Computed values

At the DFT-r2SCAN level, the V<sub>O</sub>-F<sub>O</sub> associate in monoclinic HfO<sub>2</sub> [P2<sub>1</sub>/c] (in its lowest form at each charge) (remark: not checked against measurements) shows a V<sub>rel</sub> (q = -1, E<sub>F</sub> = VBM) of 1.4 Å3, a relaxation volume in charge state -1 with the Fermi level at the conduction band minimum of 0.6 Å3, a strain derivative of the defect formation energy, dE_f/dε, for biaxial tension in the (001) plane, q = -1, E<sub>F</sub> at the VBM of -81 meV/% and a formation energy change per unit tensile strain under [100] uniaxial stress, q = -1, E<sub>F</sub> at the valence band maximum of -51 meV/%.
According to B2GP-PLYP-D3(BJ)//ωB97X-D3(BJ), the gas-phase dissociation Rh(Me-amd) → Rh + Me-amd (Me-amd: N,N'-dimethylacetamidinato) (remark: not checked against measurements; a ground state's spin is unsure; spin-contaminated; an atom's spin-orbit lowering may be too small) has a BDE at 0 K of 2.98 eV.
According to LAK on r2SCAN geometries, Ga-substituted SiGe (F-43m, Si-site dopant fraction 6.25%, dopant concentration 1.5×10²¹ cm⁻³) (ordered alloy, periodic array of neutral dopants, at the undoped r2SCAN lattice, no spin-orbit coupling) (remark: the same calculation in HSE06 missed its lab check) has a hole optical mass from rigid-band filling of the pure host to the same carrier concentration of 0.363 mₑ and a rigid-band unscreened plasma energy of the pristine host at equal hole density of 2.36 eV.
According to B2GP-PLYP-D3(BJ)//ωB97X-D3(BJ), the gas-phase dissociative ionization e⁻ + GeH3(tBu) → GeH3⁺ + tBu + 2 e⁻ (remark: not checked against measurements) has a thermodynamic energy threshold E<sub>thr</sub> at 0 K of 10.88 eV.
At the r2SCAN+rVV10 level, the initially clean wurtzite ZnO(10-10) surface after adsorption of 8.9 HCl molecules per nm² (1.34 nm² cell) (remark: a rebuilt layer, which a real surface needn't reach; from a provisional projection) shows an avg. ICOHP (Zn–O back bonds, intact), before modification, surface Zn binding 1 added Cl of -2.41 eV and a mean ICOHP of remaining zinc–oxygen back bonds after the modification at surface Zn attached to 1 added Cl of -1.88 eV.
At the scalar-relativistic r2SCAN level, an isolated pair of neutral F and Rh atoms (lowest electronic state found, head-on collision, by centre-of-mass energy) (remark: not checked against measurements) shows a minimum approach distance at an energy of 1 eV of 1.434 angstrom, a minimum approach distance at an energy of 3 eV of 1.381 angstrom, a minimum approach distance at an energy of 10 eV of 1.260 angstrom, a minimum approach distance at an energy of 30 eV of 1.092 angstrom, a minimum approach distance at an energy of 100 eV of 0.864 angstrom and a minimum approach distance at an energy of 300 eV of 0.661 angstrom.
At the scalar-relativistic r2SCAN level, a pair of neutral Kr and Rh atoms in vacuum (lowest electronic state found, relative to the separate atoms) (remark: not checked against measurements) shows an interaction energy ΔE<sub>int</sub> at 2.2 Å of 0.581 eV, an interaction energy ΔE<sub>int</sub> at 2.4 Å of 0.250 eV, an interaction energy ΔE<sub>int</sub> at 2.6 Å of 0.168 eV, an interaction energy ΔE<sub>int</sub> at 2.8 Å of 0.034 eV and an interaction energy ΔE<sub>int</sub> at 3 Å of -0.017 eV.
At the scalar-relativistic Hartree-Fock level, a pair of neutral He and Os atoms in vacuum (lowest electronic state found, relative to the separate atoms) (remark: not checked against measurements; lacks spin-orbit coupling, which matters here) shows an interaction energy ΔE<sub>int</sub> at 0.6 Å of 143.5 eV, an interaction energy ΔE<sub>int</sub> at 0.7 Å of 84.24 eV, an interaction energy ΔE<sub>int</sub> at 0.8 Å of 51.14 eV, an interaction energy ΔE<sub>int</sub> at 0.9 Å of 31.62 eV, an interaction energy ΔE<sub>int</sub> at 1 Å of 19.76 eV and an interaction energy ΔE<sub>int</sub> at 1.1 Å of 12.52 eV.
At the PBE0-D3(BJ)/SMD//B3LYP-D4 level, Si-Si bond cleavage in Si(OH)<sub>3</sub>-SiH<sub>3</sub> (a cluster model of silicon) by F⁻ in aqueous solution (2 further explicit waters, etchant at 1 mol/L, associative path) (remark: this method missed its lab check) shows a Gibbs free energy of the product complex relative to the separated reactants at 25 °C of -74.9 kJ/mol.
At the DFT-r2SCAN level, K diffusing interstitially in beta-Si<sub>3</sub>N<sub>4</sub> [P6<sub>3</sub>/m] (path: the lowest for long-range travel along one line, charge +1) (remark: not checked against measurements) shows a migration barrier of 0.10 eV, an activation volume for migration (positive when the barrier increases with pressure) of 0.1 Å3, a strain derivative of the migration barrier for biaxial strain in the (001) plane (tensile positive) of -14 meV/% and a strain derivative of the migration barrier for uniaxial stress along [100] (tensile strain positive) of -4 meV/%.
According to DFT-r2SCAN, the point defect Mo<sub>Ge</sub> in tetragonal GeSi<sub>3</sub> [P-4m2] (an ordered alloy) (remark: the spin is unsure) has a number of unpaired electrons in the 0 charge state of 2, a number of unpaired electrons in the -1 charge state of 1, a Mo site-projected magnetic moment inside the PAW augmentation sphere, defect charge 0 of 1.64 Bohr magnetons and a Mo site-projected magnetic moment inside the PAW augmentation sphere, defect charge -1 of 0.90 Bohr magnetons.
At the r2SCAN on PBEsol geometries level, Si randomly substituted for Hf in cubic HfN [Fm-3m] (2.9 per 100 lattice sites, or 6% of the Hf sites) shows a DOS at E<sub>F</sub> of 0.28 states/(eV atom).